Within ωB97X-D3(BJ), the transition state of the gas-phase ligand exchange Cu(dmap)2 + SiH2Cl2 → Cu(dmap)Cl + SiH2ClOCH(CH2N(CH3)2)(CH3) (doublet path; dmap: 1-dimethylamino-2-propoxide) is found to have an interatomic distance R(Cu-O) of the cleaving bond of 2.03 Å, a Cu-O Mayer bond order (breaking bond) of 0.70, an interatomic distance R(Si-Cl) of the cleaving bond of 2.27 Å, a Si-Cl Mayer bond order (breaking bond) of 0.79, a length of the forming Cu–Cl bond of 2.50 Å and a Mayer bond index for the forming Cu-Cl bond of 0.38.

A suspended (001)-oriented film, 1.95 nm in thickness, of tungsten disilicide in I4/mmm (15 atomic planes, Si termination top and bottom, bulk-truncated d_12(Si–W) = 1.29 Å, 300 K, I ∥ [010]) was studied in RPBE on rescaled r2SCAN geometries (remark: not checked against measurements), where its Sharvin conductance per unit width equals 6.35 G₀/nm, its ballistic conductance per unit cross-sectional area equals 0.250 ×10¹⁵ S/m², its ballistic conductance per unit area normalised by its bulk value equals 1.91 and its conductivity relative to bulk at the same constant relaxation time equals 1.35.

The band of the symmetric C-H stretch of CH3 bonded to Si (2 modes per cell) at the reacting site after the step O-H* + SiMe2(NMe2)2 → O-SiMe2(NMe2)* + HNMe2 on hydroxylated α-Al2O3(0001) slab bearing 15.3 bridging OH per square nanometer of surface (1.4 nm² supercell) was studied in r2SCAN+rVV10 (remark: not checked against measurements; the product may have lower forms), where its out-of-plane IR intensity per cell equals 5.2 km/mol.

Within optB88-vdW on rev-vdW-DF2 geometries, an ordered monolayer of the alkyne C12H5F17 (Ge-H* + R-C≡CH → Ge-CH=CHR*, R = 1H,1H,2H,2H-perfluorodecyl) on Ge(100)-(2×1):H with one H per dimer Ge (3.13 molecules/nm², 2 per cell) (remark: this kind of calculation missed its lab check; such changes were mostly too negative) is found to have a change in work function after coating, taken as the vacuum-level step with band bending neglected of 0.85 eV.